Relaxed structures from a DFT study of Mg substituting for Si at the (113) twin boundary in C54 TiSi2

They can include metastable forms and reference structures, such as a clean host or a free molecule. Learned potentials proposed many of the starting structures, and made any amorphous part.

A periodic cell (1 Mg, 95 Si and 48 Ti atoms), relaxed in r2SCAN with the first 20 atoms held:
144
Lattice="9.5151 0 0 3.6002 7.5218 0 0 0 28.5201" pbc="T T T"
Si 4.846 6.03 0.62
Si 9.604 6.03 0.62
Si 2.332 2.714 0.798
Si 7.089 2.714 0.798
Si 7.17 7.119 0.988
Si 11.927 7.119 0.988
Ti 4.736 3.611 1.325
Ti 9.494 3.611 1.325
Ti 1.089 0.76 1.959
Ti 5.847 0.76 1.959
Si 5.851 3.106 26.731
Si 10.609 3.106 26.731
Si 4.641 5.986 26.879
Si 9.398 5.986 26.879
Ti 3.598 1.864 27.319
Ti 8.355 1.864 27.319
Si 1.187 0.91 28.019
Si 5.945 0.91 28.019
Ti 2.397 4.916 28.019
Ti 7.155 4.916 28.019
Si 2.344 4.868 2.132
Si 7.103 4.867 2.132
Si 3.523 1.892 2.76
Si 8.279 1.894 2.763
Si 4.788 5.922 3.014
Si 9.546 5.922 3.014
Si 5.924 3.072 3.506
Si 10.681 3.071 3.507
Ti 7.134 7.052 3.666
Ti 11.892 7.052 3.668
Ti 3.527 4.159 4.303
Ti 8.284 4.159 4.303
Si 1.121 0.715 4.497
Si 5.875 0.716 4.49
Si 5.923 5.322 5.128
Si 10.68 5.319 5.123
Si 3.559 1.808 5.266
Si 8.325 1.812 5.27
Si 3.587 6.429 5.844
Si 8.346 6.427 5.841
Ti 5.921 2.954 6.041
Ti 10.679 2.952 6.041
Ti 2.337 0.05 6.645
Ti 7.098 0.051 6.619
Si 3.526 4.114 6.841
Si 8.276 4.115 6.845
Si 4.695 1.192 7.41
Si 9.451 1.202 7.44
Si 5.972 5.21 7.619
Si 10.728 5.215 7.614
Si 2.381 2.317 8.159
Si 7.14 2.308 8.16
Ti 3.572 6.361 8.39
Ti 8.315 6.364 8.389
Ti 4.736 3.458 8.992
Ti 9.501 3.459 8.988
Si 2.294 0.013 9.237
Si 10.677 7.518 9.155
Si 2.353 4.63 9.796
Si 7.084 4.615 9.804
Si 4.766 1.081 9.912
Si 9.522 1.099 9.939
Si 9.56 5.697 10.516
Si 4.787 5.75 10.586
Ti 2.38 2.303 10.658
Ti 7.096 2.269 10.682
Ti 7.217 6.772 11.308
Ti 11.852 6.827 11.3
Si 4.728 3.418 11.552
Si 9.543 3.403 11.567
Si 5.933 0.474 12.041
Mg 1.214 0.425 12.309
Si 2.453 4.442 12.402
Si 7.267 4.377 12.468
Si 3.68 1.518 12.597
Si 8.369 1.574 12.629
Ti 4.736 5.448 13.144
Ti 9.498 5.704 13.067
Si 7.013 6.607 13.746
Si 12.027 6.649 13.742
Ti 5.954 2.556 13.758
Ti 10.691 2.744 13.848
Si 3.576 1.49 14.882
Si 8.273 1.471 14.898
Si 6.094 4.743 15.102
Si 10.793 4.887 15.094
Si 1.21 0.416 15.21
Si 5.951 0.363 15.316
Ti 3.637 3.907 15.594
Ti 8.422 3.87 15.658
Ti 7.289 6.751 16.221
Ti 12.05 6.77 16.235
Si 6.043 2.615 16.418
Si 10.787 2.672 16.424
Si 4.856 5.62 17.028
Si 9.598 5.639 17.047
Si 3.585 1.588 17.285
Si 8.337 1.599 17.299
Si 2.456 4.449 17.787
Si 7.2 4.451 17.794
Ti 1.235 0.461 17.922
Ti 5.994 0.465 17.971
Ti 4.842 3.355 18.581
Ti 9.598 3.359 18.587
Si 7.248 6.8 18.767
Si 11.998 6.798 18.773
Si 2.444 2.195 19.398
Si 7.206 2.201 19.41
Si 4.798 5.709 19.536
Si 9.557 5.708 19.548
Si 4.771 1.093 20.124
Si 9.537 1.087 20.111
Ti 2.436 4.564 20.322
Ti 7.192 4.566 20.329
Ti 6.021 7.465 20.905
Ti 10.778 7.467 20.908
Si 4.832 3.406 21.123
Si 9.59 3.403 21.125
Si 3.666 6.318 21.693
Si 8.422 6.321 21.699
Si 2.387 2.302 21.893
Si 7.145 2.302 21.898
Si 10.724 5.206 22.447
Si 5.966 5.207 22.45
Ti 9.551 1.148 22.66
Ti 4.792 1.151 22.663
Ti 3.608 4.066 23.265
Ti 8.366 4.067 23.265
Si 6.039 7.515 23.448
Si 10.798 7.513 23.449
Si 6.008 2.903 24.075
Si 10.765 2.902 24.072
Si 3.579 6.433 24.21
Si 8.338 6.433 24.212
Si 3.558 1.799 24.785
Si 8.316 1.798 24.784
Ti 10.763 5.25 24.981
Ti 6.006 5.25 24.982
Ti 1.205 0.697 25.588
Ti 5.963 0.698 25.588
Si 3.617 4.059 25.832
Si 8.375 4.059 25.833
Si 7.157 7.058 26.377
Si 11.915 7.057 26.376

A periodic cell (1 Mg, 95 Si and 48 Ti atoms), relaxed in r2SCAN with the first 20 atoms held:
144
Lattice="9.5151 0 0 3.6002 7.5218 0 0 0 28.5201" pbc="T T T"
Si 4.846 6.03 0.62
Si 9.604 6.03 0.62
Si 2.332 2.714 0.798
Si 7.089 2.714 0.798
Si 7.17 7.119 0.988
Si 11.927 7.119 0.988
Ti 4.736 3.611 1.325
Ti 9.494 3.611 1.325
Ti 1.089 0.76 1.959
Ti 5.847 0.76 1.959
Si 5.851 3.106 26.731
Si 10.609 3.106 26.731
Si 4.641 5.986 26.879
Si 9.398 5.986 26.879
Ti 3.598 1.864 27.319
Ti 8.355 1.864 27.319
Si 1.187 0.91 28.019
Si 5.945 0.91 28.019
Ti 2.397 4.916 28.019
Ti 7.155 4.916 28.019
Si 2.343 4.867 2.133
Si 7.1 4.867 2.132
Si 3.521 1.895 2.763
Si 8.278 1.894 2.762
Si 4.785 5.922 3.014
Si 9.543 5.922 3.015
Si 5.922 3.073 3.509
Si 10.679 3.072 3.51
Ti 7.131 7.052 3.668
Ti 11.888 7.052 3.669
Ti 3.523 4.161 4.307
Ti 8.28 4.161 4.306
Si 1.114 0.718 4.495
Si 5.872 0.718 4.494
Si 5.917 5.32 5.127
Si 10.674 5.319 5.128
Si 3.559 1.812 5.269
Si 8.317 1.812 5.269
Si 3.584 6.427 5.844
Si 8.341 6.428 5.843
Ti 5.919 2.953 6.047
Ti 10.677 2.953 6.049
Ti 2.334 0.053 6.633
Ti 7.091 0.053 6.631
Si 8.275 4.115 6.847
Si 3.517 4.114 6.852
Si 4.687 1.202 7.422
Si 9.444 1.199 7.421
Si 5.96 5.213 7.619
Si 10.72 5.215 7.622
Si 2.378 2.313 8.178
Si 7.138 2.315 8.173
Ti 3.553 6.37 8.39
Ti 8.31 6.37 8.388
Ti 4.732 3.457 9.003
Ti 9.488 3.461 8.992
Si 2.3 0.001 9.179
Si 7.059 0.006 9.173
Si 2.33 4.618 9.809
Si 7.081 4.624 9.802
Si 4.754 1.094 9.935
Si 9.512 1.093 9.93
Si 4.784 5.714 10.527
Si 9.539 5.72 10.528
Ti 2.33 2.268 10.71
Ti 7.092 2.277 10.705
Ti 7.142 6.823 11.312
Ti 11.894 6.827 11.305
Si 4.706 3.464 11.584
Si 9.485 3.466 11.569
Si 1.171 0.44 12.059
Si 5.938 0.475 12.065
Si 2.404 4.441 12.479
Si 7.227 4.418 12.453
Si 3.682 1.53 12.62
Si 8.44 1.538 12.613
Ti 4.696 5.655 13.092
Ti 9.451 5.716 13.075
Ti 1.2 2.504 13.695
Si 11.88 6.74 13.745
Ti 5.958 2.577 13.763
Si 7.083 6.641 13.75
Si 3.546 1.444 14.883
Si 8.304 1.496 14.883
Si 6.054 4.798 15.047
Mg 10.897 4.771 15.075
Si 6.014 0.331 15.276
Si 1.212 0.356 15.262
Ti 8.357 3.877 15.616
Ti 3.778 3.808 15.674
Ti 7.332 6.721 16.212
Ti 12.083 6.83 16.241
Si 1.308 2.586 16.366
Si 6.072 2.621 16.404
Si 4.877 5.622 17.036
Si 9.573 5.624 17.098
Si 3.595 1.569 17.28
Si 8.357 1.609 17.289
Si 2.416 4.499 17.696
Si 7.219 4.444 17.802
Ti 1.249 0.465 17.934
Ti 6.013 0.469 17.955
Ti 4.837 3.356 18.56
Ti 9.618 3.358 18.573
Si 7.246 6.794 18.766
Si 12.01 6.81 18.771
Si 2.458 2.195 19.391
Si 7.218 2.204 19.402
Si 4.805 5.705 19.538
Si 9.565 5.709 19.552
Si 4.78 1.089 20.111
Si 9.546 1.091 20.109
Ti 2.436 4.567 20.293
Ti 7.199 4.57 20.331
Ti 6.025 7.468 20.905
Ti 10.785 7.473 20.91
Si 4.837 3.407 21.111
Si 9.59 3.409 21.117
Si 3.666 6.315 21.691
Si 8.424 6.324 21.7
Si 2.393 2.306 21.883
Si 7.147 2.307 21.893
Si 5.967 5.207 22.448
Si 10.736 5.204 22.439
Ti 9.554 1.149 22.655
Ti 4.795 1.151 22.657
Ti 3.614 4.065 23.261
Ti 8.372 4.067 23.262
Si 6.042 7.515 23.447
Si 10.798 7.514 23.447
Si 6.011 2.903 24.07
Si 10.771 2.901 24.068
Si 3.582 6.432 24.208
Si 8.339 6.433 24.211
Si 3.561 1.799 24.782
Si 8.318 1.798 24.781
Ti 10.764 5.25 24.978
Ti 6.006 5.25 24.981
Ti 1.207 0.698 25.587
Ti 5.966 0.698 25.587
Si 3.618 4.059 25.831
Si 8.376 4.058 25.831
Si 7.158 7.058 26.374
Si 11.916 7.057 26.373

A slab (1 Mg, 95 Si and 48 Ti atoms), relaxed in r2SCAN with the first 20 atoms held:
144
Lattice="9.5151 0 0 3.6002 7.5218 0 0 0 40.75" pbc="T T F"
Si 5.832 3.123 18.405
Si 10.589 3.123 18.405
Si 4.633 6.003 18.535
Si 9.391 6.003 18.535
Ti 3.577 1.875 18.972
Ti 8.335 1.875 18.972
Si 1.158 0.936 19.682
Si 5.915 0.936 19.682
Ti 2.395 4.929 19.682
Ti 7.152 4.929 19.682
Si 4.847 6.037 20.796
Si 9.605 6.037 20.796
Si 2.337 2.722 20.983
Si 7.095 2.722 20.983
Si 7.171 7.128 21.169
Si 11.928 7.128 21.169
Ti 4.743 3.61 21.492
Ti 9.501 3.61 21.492
Ti 1.103 0.764 22.145
Ti 5.861 0.764 22.145
Si 6.081 4.723 6.44
Si 3.869 1.538 6.467
Si 7.855 1.517 6.57
Si 4.648 6.524 6.729
Mg 1.138 1.71 6.986
Si 5.853 0.3 7.102
Ti 3.771 3.94 7.25
Ti 8.297 3.869 7.3
Si 10.807 4.303 7.457
Ti 7.118 6.809 7.809
Si 5.964 2.664 7.909
Ti 11.923 6.744 7.865
Si 9.403 5.771 8.613
Si 8.473 1.542 8.901
Si 3.496 1.627 8.871
Si 4.929 5.534 8.853
Si 7.161 4.454 9.429
Si 2.531 4.484 9.487
Ti 1.233 0.386 9.683
Ti 5.971 0.508 9.667
Ti 9.601 3.382 10.131
Ti 4.838 3.341 10.206
Si 7.245 6.812 10.412
Si 11.969 6.791 10.409
Si 2.399 2.225 10.999
Si 7.235 2.234 11.004
Si 9.542 5.725 11.154
Si 4.744 5.698 11.27
Si 4.741 1.108 11.778
Si 9.512 1.097 11.762
Ti 2.403 4.578 11.979
Ti 7.183 4.584 11.97
Ti 5.993 7.489 12.546
Ti 10.762 7.488 12.55
Si 9.567 3.422 12.73
Si 4.818 3.415 12.774
Si 8.41 6.337 13.337
Si 3.62 6.332 13.378
Si 2.358 2.327 13.534
Si 7.12 2.329 13.525
Si 5.952 5.218 14.097
Si 10.692 5.219 14.095
Ti 4.769 1.17 14.311
Ti 9.523 1.175 14.306
Ti 3.593 4.079 14.921
Ti 8.351 4.08 14.907
Si 2.419 0.011 15.096
Si 7.175 0.013 15.097
Si 5.998 2.916 15.718
Si 10.75 2.915 15.716
Si 3.563 6.445 15.876
Si 8.312 6.449 15.86
Si 3.536 1.816 16.437
Si 8.298 1.813 16.438
Ti 5.988 5.265 16.632
Ti 10.744 5.264 16.63
Ti 1.191 0.714 17.245
Ti 5.946 0.714 17.244
Si 3.607 4.073 17.488
Si 8.363 4.075 17.483
Si 7.143 7.067 18.03
Si 11.898 7.068 18.032
Si 2.359 4.873 22.314
Si 7.116 4.873 22.314
Si 3.53 1.902 22.947
Si 8.288 1.902 22.947
Si 4.797 5.928 23.192
Si 9.554 5.928 23.192
Si 5.938 3.075 23.691
Si 10.695 3.076 23.69
Ti 7.149 7.058 23.85
Ti 11.906 7.058 23.85
Ti 3.536 4.166 24.488
Ti 8.294 4.166 24.488
Si 1.134 0.72 24.682
Si 5.892 0.721 24.682
Si 5.935 5.32 25.295
Si 10.693 5.32 25.295
Si 3.589 1.812 25.456
Si 8.347 1.812 25.456
Si 3.601 6.432 26.025
Si 8.359 6.432 26.025
Ti 5.944 2.953 26.239
Ti 10.702 2.953 26.239
Ti 2.353 0.062 26.827
Ti 7.11 0.062 26.827
Si 3.536 4.111 27.024
Si 8.294 4.111 27.024
Si 4.708 1.208 27.621
Si 9.465 1.208 27.621
Si 5.955 5.23 27.771
Si 10.713 5.23 27.771
Si 2.408 2.303 28.388
Si 7.165 2.303 28.388
Ti 3.583 6.378 28.567
Ti 8.341 6.378 28.567
Ti 4.76 3.46 29.156
Ti 9.517 3.46 29.156
Si 5.945 7.502 29.392
Si 10.703 7.502 29.392
Si 2.342 4.6 29.873
Si 7.1 4.6 29.873
Si 4.791 1.078 30.145
Si 9.549 1.078 30.145
Si 4.755 5.738 30.723
Si 9.513 5.738 30.723
Ti 2.424 2.24 30.959
Ti 7.181 2.24 30.959
Ti 7.082 6.905 31.616
Ti 11.84 6.905 31.615
Si 4.833 3.43 31.696
Si 9.591 3.43 31.696
Si 2.539 4.457 32.239
Si 7.296 4.458 32.239
Si 1.027 0.497 32.33
Si 5.785 0.497 32.331
Si 3.876 1.875 33.248
Si 8.633 1.875 33.248
Ti 4.718 5.639 33.245
Ti 9.475 5.639 33.245
Ti 1.472 2.772 33.711
Ti 6.23 2.773 33.712
Si 7.045 5.5 34.254
Si 11.803 5.5 34.254

A slab (1 Mg, 95 Si and 48 Ti atoms), relaxed in r2SCAN with the first 20 atoms held:
144
Lattice="9.5151 0 0 3.6002 7.5218 0 0 0 40.75" pbc="T T F"
Si 5.832 3.123 18.405
Si 10.589 3.123 18.405
Si 4.633 6.003 18.535
Si 9.391 6.003 18.535
Ti 3.577 1.875 18.972
Ti 8.335 1.875 18.972
Si 1.158 0.936 19.682
Si 5.915 0.936 19.682
Ti 2.395 4.929 19.682
Ti 7.152 4.929 19.682
Si 4.847 6.037 20.796
Si 9.605 6.037 20.796
Si 2.337 2.722 20.983
Si 7.095 2.722 20.983
Si 7.171 7.128 21.169
Si 11.928 7.128 21.169
Ti 4.743 3.61 21.492
Ti 9.501 3.61 21.492
Ti 1.103 0.764 22.145
Ti 5.861 0.764 22.145
Si 3.887 1.367 6.437
Mg 1.345 0.241 6.527
Si 8.347 1.371 6.49
Si 10.717 4.804 6.724
Si 5.985 4.853 6.671
Si 6.063 0.471 7.086
Ti 3.63 3.835 7.262
Ti 8.377 3.837 7.289
Ti 7.32 6.72 7.854
Ti 11.931 6.748 7.878
Si 5.974 2.716 7.983
Si 10.788 2.713 8.073
Si 4.811 5.71 8.579
Si 9.585 5.674 8.638
Si 3.529 1.581 8.813
Si 8.374 1.587 8.877
Si 2.384 4.479 9.412
Si 7.15 4.472 9.42
Ti 1.206 0.488 9.609
Ti 5.96 0.479 9.66
Ti 4.794 3.355 10.205
Ti 9.564 3.365 10.243
Si 7.211 6.818 10.399
Si 11.962 6.83 10.413
Si 2.43 2.217 11.016
Si 7.182 2.224 11.011
Si 4.768 5.725 11.142
Si 9.523 5.72 11.179
Si 4.725 1.108 11.774
Si 9.503 1.106 11.767
Ti 2.414 4.576 11.969
Ti 7.172 4.573 11.969
Ti 5.99 7.483 12.542
Ti 10.747 7.487 12.546
Si 4.81 3.422 12.764
Si 9.566 3.422 12.779
Si 3.644 6.334 13.334
Si 8.392 6.334 13.341
Si 2.362 2.319 13.532
Si 7.12 2.323 13.532
Si 5.945 5.22 14.091
Si 10.704 5.22 14.094
Ti 4.765 1.167 14.312
Ti 9.526 1.165 14.315
Ti 3.588 4.08 14.918
Ti 8.344 4.079 14.922
Si 2.417 0.012 15.095
Si 7.175 0.012 15.095
Si 5.99 2.915 15.716
Si 10.747 2.915 15.719
Si 3.559 6.45 15.857
Si 8.319 6.449 15.859
Si 3.536 1.814 16.438
Si 8.293 1.814 16.44
Ti 5.988 5.263 16.628
Ti 10.745 5.263 16.629
Ti 1.188 0.713 17.244
Ti 5.946 0.713 17.244
Si 3.606 4.074 17.485
Si 8.362 4.072 17.488
Si 7.143 7.067 18.028
Si 11.902 7.067 18.027
Si 2.36 4.873 22.313
Si 7.117 4.873 22.313
Si 3.531 1.902 22.946
Si 8.288 1.902 22.946
Si 4.798 5.929 23.192
Si 9.555 5.929 23.192
Si 5.938 3.077 23.69
Si 10.696 3.076 23.69
Ti 7.15 7.059 23.849
Ti 11.907 7.059 23.849
Ti 3.537 4.167 24.487
Ti 8.295 4.167 24.487
Si 1.136 0.722 24.681
Si 5.893 0.722 24.681
Si 5.936 5.322 25.294
Si 10.694 5.322 25.294
Si 3.591 1.814 25.456
Si 8.348 1.814 25.456
Si 3.603 6.434 26.024
Si 8.36 6.434 26.024
Ti 5.946 2.955 26.238
Ti 10.703 2.955 26.238
Ti 2.355 0.064 26.826
Ti 7.112 0.064 26.826
Si 3.538 4.113 27.023
Si 8.296 4.113 27.023
Si 4.71 1.211 27.62
Si 9.468 1.211 27.62
Si 5.957 5.233 27.77
Si 10.715 5.233 27.77
Si 2.41 2.306 28.386
Si 7.167 2.306 28.386
Ti 3.586 6.381 28.566
Ti 8.343 6.381 28.566
Ti 4.762 3.463 29.154
Ti 9.52 3.463 29.154
Si 5.948 7.505 29.39
Si 10.705 7.505 29.39
Si 2.345 4.604 29.872
Si 7.102 4.604 29.872
Si 4.794 1.081 30.144
Si 9.551 1.081 30.143
Si 4.758 5.742 30.721
Si 9.516 5.742 30.721
Ti 2.426 2.243 30.958
Ti 7.184 2.243 30.958
Ti 7.085 6.909 31.613
Ti 11.843 6.908 31.613
Si 4.836 3.434 31.694
Si 9.594 3.434 31.694
Si 2.541 4.46 32.239
Si 7.299 4.461 32.239
Si 1.029 0.501 32.329
Si 5.787 0.501 32.329
Si 3.876 1.882 33.247
Si 8.633 1.882 33.247
Ti 4.721 5.644 33.244
Ti 9.478 5.644 33.244
Ti 1.472 2.778 33.712
Ti 6.229 2.779 33.713
Si 7.048 5.505 34.252
Si 11.806 5.505 34.253

A slab (1 Mg, 95 Si and 48 Ti atoms), relaxed in r2SCAN with the first 20 atoms held:
144
Lattice="9.5151 0 0 3.6002 7.5218 0 0 0 40.75" pbc="T T F"
Si 5.832 3.123 18.405
Si 10.589 3.123 18.405
Si 4.633 6.003 18.535
Si 9.391 6.003 18.535
Ti 3.577 1.875 18.972
Ti 8.335 1.875 18.972
Si 1.158 0.936 19.682
Si 5.915 0.936 19.682
Ti 2.395 4.929 19.682
Ti 7.152 4.929 19.682
Si 4.847 6.037 20.796
Si 9.605 6.037 20.796
Si 2.337 2.722 20.983
Si 7.095 2.722 20.983
Si 7.171 7.128 21.169
Si 11.928 7.128 21.169
Ti 4.743 3.61 21.492
Ti 9.501 3.61 21.492
Ti 1.103 0.764 22.145
Ti 5.861 0.764 22.145
Si 3.619 1.437 6.5
Si 8.381 1.437 6.5
Si 5.986 4.774 6.722
Si 10.744 4.774 6.723
Si 1.207 0.368 7.07
Si 5.964 0.369 7.07
Ti 3.626 3.853 7.303
Ti 8.383 3.853 7.303
Si 5.995 2.652 7.944
Si 10.752 2.652 7.944
Ti 7.216 6.765 7.853
Ti 11.973 6.765 7.853
Si 4.798 5.711 8.592
Si 9.555 5.711 8.592
Si 3.583 1.589 8.893
Si 8.34 1.589 8.892
Si 2.404 4.487 9.41
Si 7.162 4.487 9.41
Ti 1.212 0.486 9.661
Ti 5.97 0.486 9.661
Ti 4.811 3.353 10.214
Ti 9.569 3.353 10.214
Si 7.216 6.82 10.403
Si 11.974 6.82 10.403
Si 2.437 2.23 11.026
Si 7.195 2.23 11.026
Si 4.76 5.723 11.156
Si 9.517 5.723 11.156
Si 4.736 1.112 11.779
Si 9.493 1.112 11.779
Ti 2.406 4.583 11.959
Ti 7.164 4.583 11.959
Ti 5.987 7.487 12.543
Ti 10.745 7.487 12.543
Si 4.802 3.428 12.765
Si 9.56 3.428 12.765
Si 3.64 6.334 13.337
Si 8.398 6.334 13.337
Si 2.361 2.324 13.533
Si 7.118 2.324 13.533
Si 5.945 5.223 14.09
Si 10.703 5.223 14.09
Ti 4.767 1.169 14.316
Ti 9.525 1.169 14.315
Ti 3.588 4.081 14.92
Ti 8.345 4.081 14.92
Si 2.417 0.014 15.095
Si 7.175 0.014 15.095
Si 5.989 2.917 15.717
Si 10.746 2.917 15.717
Si 3.559 6.45 15.858
Si 8.316 6.45 15.858
Si 3.535 1.816 16.439
Si 8.292 1.816 16.439
Ti 5.987 5.265 16.627
Ti 10.744 5.264 16.627
Ti 1.187 0.714 17.244
Ti 5.944 0.714 17.243
Si 3.604 4.074 17.487
Si 8.362 4.074 17.487
Si 7.144 7.067 18.028
Si 11.901 7.067 18.029
Si 2.358 4.873 22.315
Si 7.116 4.875 22.314
Si 3.534 1.902 22.945
Si 8.292 1.902 22.947
Si 4.803 5.926 23.194
Si 9.56 5.925 23.192
Si 5.934 3.08 23.688
Si 10.694 3.08 23.69
Ti 7.15 7.058 23.847
Ti 11.907 7.058 23.851
Ti 3.538 4.17 24.494
Ti 8.293 4.168 24.488
Si 1.135 0.719 24.681
Si 5.896 0.719 24.678
Si 5.935 5.331 25.315
Si 10.692 5.33 25.311
Si 3.573 1.823 25.447
Si 8.341 1.819 25.451
Si 3.604 6.434 26.036
Si 8.365 6.429 26.023
Ti 5.948 2.958 26.225
Ti 10.702 2.964 26.238
Ti 2.354 0.063 26.821
Ti 7.116 0.062 26.822
Si 3.549 4.128 27.046
Si 8.302 4.125 27.034
Si 4.725 1.183 27.566
Si 9.471 1.21 27.611
Si 6 5.209 27.804
Si 10.771 5.223 27.798
Si 2.407 2.324 28.348
Si 7.151 2.321 28.36
Ti 3.587 6.385 28.597
Ti 8.357 6.36 28.571
Ti 4.754 3.49 29.233
Ti 9.518 3.505 29.173
Si 5.924 7.484 29.385
Si 10.68 7.482 29.397
Si 4.697 1.1 30.015
Si 7.133 4.648 30.034
Si 2.334 4.672 30.039
Si 9.509 1.195 30.11
Ti 2.505 2.272 30.816
Ti 7.099 2.261 30.842
Si 9.531 5.594 30.801
Si 4.796 5.658 30.758
Ti 7.17 6.864 31.581
Ti 11.969 6.97 31.605
Si 5.944 0.356 31.822
Si 4.677 3.388 31.948
Si 1.312 0.437 31.971
Mg 9.555 3.049 32.236
Si 7.113 4.34 32.519
Si 2.345 4.566 32.613
Ti 4.708 5.813 33.31
Ti 9.517 5.93 33.376
Ti 2.671 2.096 33.467
Ti 7.14 1.499 33.626
Si 4.648 0.575 33.854
Si 9.595 0.801 33.956
Si 7.085 5.974 34.257
Si 11.834 6.453 34.288

A slab (96 Si and 48 Ti atoms), relaxed in r2SCAN with the first 20 atoms held:
144
Lattice="9.5151 0 0 3.6002 7.5218 0 0 0 40.75" pbc="T T F"
Si 5.832 3.123 18.405
Si 10.589 3.123 18.405
Si 4.633 6.003 18.535
Si 9.391 6.003 18.535
Ti 3.577 1.875 18.972
Ti 8.335 1.875 18.972
Si 1.158 0.936 19.682
Si 5.915 0.936 19.682
Ti 2.395 4.929 19.682
Ti 7.152 4.929 19.682
Si 4.847 6.037 20.796
Si 9.605 6.037 20.796
Si 2.337 2.722 20.983
Si 7.095 2.722 20.983
Si 7.171 7.128 21.169
Si 11.928 7.128 21.169
Ti 4.743 3.61 21.492
Ti 9.501 3.61 21.492
Ti 1.103 0.764 22.145
Ti 5.861 0.764 22.145
Si 3.604 1.439 6.502
Si 8.365 1.438 6.502
Si 5.987 4.774 6.723
Si 10.744 4.774 6.723
Si 1.201 0.368 7.07
Si 5.958 0.368 7.07
Ti 3.626 3.854 7.304
Ti 8.383 3.853 7.303
Si 5.995 2.652 7.944
Si 10.752 2.652 7.943
Ti 7.216 6.765 7.853
Ti 11.973 6.765 7.853
Si 4.797 5.712 8.592
Si 9.555 5.712 8.592
Si 3.582 1.589 8.894
Si 8.339 1.589 8.894
Si 2.404 4.487 9.41
Si 7.161 4.487 9.41
Ti 1.211 0.487 9.661
Ti 5.969 0.487 9.661
Ti 4.811 3.353 10.213
Ti 9.568 3.353 10.213
Si 7.215 6.82 10.403
Si 11.973 6.82 10.403
Si 2.437 2.23 11.026
Si 7.194 2.23 11.026
Si 4.76 5.723 11.156
Si 9.517 5.723 11.156
Si 4.736 1.112 11.779
Si 9.493 1.112 11.779
Ti 2.406 4.583 11.959
Ti 7.163 4.583 11.959
Ti 5.987 7.487 12.543
Ti 10.744 7.487 12.543
Si 4.802 3.429 12.765
Si 9.56 3.429 12.765
Si 3.64 6.334 13.337
Si 8.397 6.334 13.337
Si 2.36 2.325 13.533
Si 7.118 2.325 13.533
Si 5.945 5.223 14.09
Si 10.702 5.223 14.09
Ti 4.767 1.169 14.315
Ti 9.524 1.169 14.315
Ti 3.587 4.082 14.92
Ti 8.345 4.082 14.92
Si 2.417 0.014 15.095
Si 7.175 0.014 15.095
Si 5.988 2.918 15.717
Si 10.746 2.918 15.717
Si 3.558 6.45 15.858
Si 8.316 6.45 15.858
Si 3.534 1.816 16.439
Si 8.292 1.816 16.439
Ti 5.987 5.265 16.627
Ti 10.744 5.265 16.627
Ti 1.187 0.715 17.243
Ti 5.944 0.715 17.243
Si 3.604 4.074 17.487
Si 8.361 4.074 17.487
Si 7.143 7.067 18.029
Si 11.901 7.067 18.029
Si 2.359 4.874 22.315
Si 7.116 4.874 22.315
Si 3.534 1.902 22.947
Si 8.292 1.902 22.947
Si 4.801 5.926 23.193
Si 9.558 5.926 23.193
Si 5.935 3.081 23.689
Si 10.693 3.081 23.689
Ti 7.15 7.059 23.847
Ti 11.907 7.059 23.847
Ti 3.537 4.168 24.492
Ti 8.295 4.168 24.492
Si 1.138 0.721 24.68
Si 5.895 0.721 24.68
Si 5.935 5.328 25.307
Si 10.693 5.328 25.308
Si 3.583 1.819 25.45
Si 8.341 1.819 25.45
Si 3.605 6.433 26.026
Si 8.362 6.434 26.026
Ti 5.949 2.959 26.232
Ti 10.706 2.959 26.232
Ti 2.355 0.065 26.823
Ti 7.113 0.065 26.823
Si 3.546 4.127 27.041
Si 8.304 4.127 27.042
Si 4.718 1.204 27.599
Si 9.475 1.204 27.598
Si 5.995 5.215 27.788
Si 10.753 5.215 27.789
Si 2.407 2.321 28.357
Si 7.165 2.321 28.357
Ti 3.59 6.375 28.569
Ti 8.348 6.376 28.569
Ti 4.756 3.484 29.224
Ti 9.514 3.484 29.224
Si 5.92 7.484 29.387
Si 10.677 7.484 29.387
Si 2.351 4.678 29.984
Si 7.109 4.677 29.983
Si 4.726 1.109 30.083
Si 9.483 1.109 30.081
Ti 2.403 2.289 30.836
Ti 7.161 2.289 30.836
Si 4.761 5.648 30.757
Si 9.519 5.65 30.755
Ti 7.164 6.906 31.599
Ti 11.921 6.905 31.597
Si 4.694 3.303 31.929
Si 9.453 3.303 31.93
Si 1.235 0.423 31.997
Si 5.993 0.424 32
Si 2.338 4.483 32.474
Si 7.095 4.484 32.472
Ti 4.691 5.777 33.309
Ti 9.45 5.774 33.309
Ti 2.583 2.094 33.438
Ti 7.34 2.101 33.438
Si 4.651 0.633 33.926
Si 9.408 0.638 33.924
Si 7.054 6.059 34.269
Si 11.812 6.063 34.268
